First-principles data

## ordered Sn0.8Ge0.2Se2 in P-3m1, neutral Li in an interstitial position (Li_i), 45-atom supercell
rVV10 results
density of states within about 0.4 eV of the Fermi level: 0.284 states/eV per atom

## Y2Pt3ZnGa4 in C222
BLYP results
density of states within about 0.4 eV of the Fermi level: 0.512 states/eV per atom

## InAl5 in P4/mmm, Ge-on-Al substitution (GeAl) (site 1 of 3), 1 of 20 replaced
HSE06 results
density of states within about 0.4 eV of the Fermi level: 0.371 states/eV per atom

## Rh3PtTe8 in C2/m, neutral B interstitial, 36-atom cell
r2SCAN+SOC results
density of states within about 0.4 eV of the Fermi level: 0.359 states/eV per atom

## Ti4BiN2S in P-6m2
PBEsol results
density of states within about 0.4 eV of the Fermi level: 0.532 states/eV per atom

## La6SnP2Se3 in P-1, Te-on-Se substitution (TeSe) (site 1 of 2), 1 of 9 replaced
r2SCAN results
density of states within about 0.4 eV of the Fermi level: 0.358 states/eV per atom

## A15 triniobium germanide, Rh-on-Ge substitution (RhGe), with 25% rhodium
HSE06 results
density of states within about 0.4 eV of the Fermi level: 0.747 states/eV per atom

## Ba2Au3Ge in Pmm2
r2SCAN+SOC results
density of states within about 0.4 eV of the Fermi level: 0.502 states/eV per atom

## MgZrRuRh in P4mm
HLE17 results
density of states within about 0.4 eV of the Fermi level: 0.412 states/eV per atom

## Zr3Co2Au in P4/mmm
N12 results
density of states within about 0.4 eV of the Fermi level: 1.118 states/eV per atom
spin polarisation near the Fermi level: -0.44 %
largest spin moment on one atom: 0.059 μB

## Sn4GeC3 in Cm
LDA results
density of states within about 0.4 eV of the Fermi level: 0.189 states/eV per atom

## NbIr in P4/mmm, Ag-on-Ir substitution (AgIr), 1 of 16 replaced
LDA results
density of states within about 0.4 eV of the Fermi level: 0.783 states/eV per atom